First-principles data

At the LDA level, Cs2Cd2PBi [P4mm] shows a density of states within about 0.2 eV of the Fermi level of 0.074 states/eV per atom, a shear modulus (Hill average) of 15.55 GPa, a Young's modulus (Hill average) of 39.59 GPa, an elastic constant C11 of 61.06 GPa, an elastic constant C12 of 13.72 GPa and an elastic constant C13 of 18.40 GPa.
At the r2SCAN level, Nb4Mo3Ru [Pmmm] (+2% biaxial strain in the (001) plane) shows a density of states within about 0.2 eV of the Fermi level of 0.583 states/eV per atom, an energy relative to the unstrained cell of 13.17 meV/atom and a mean in-plane stress, positive in tension of 6.351 GPa.
At the r2SCAN level, TaCoNi2 [Amm2] (-1.5% biaxial strain in the (001) plane) shows a density of states within about 0.2 eV of the Fermi level of 0.350 states/eV per atom, an energy relative to the unstrained cell of 8.031 meV/atom and a mean in-plane stress, positive in tension of -7.287 GPa.
At the HSE06 level, MgAuSb [F-43m] shows a density of states within about 0.2 eV of the Fermi level of 0.099 states/eV per atom.